First-principles data

[r²SCAN+rVV10] distorted cubic TaN(100) without adsorbates, N atom (bonded to 2 C and Si) of intact adsorbed SiH(NMe2)3, adsorbate coverage of 0.65 per nm² (remark: the thin slab distorts; the surface is metastable, as it has a lower form): minimum N–C bond length = 1.44 Å, N-C bond length (max) = 1.45 Å, r(N-Si) = 1.76 Å, height above the topmost non-hydrogen atom of the adsorbate-free surface = 3.6 Å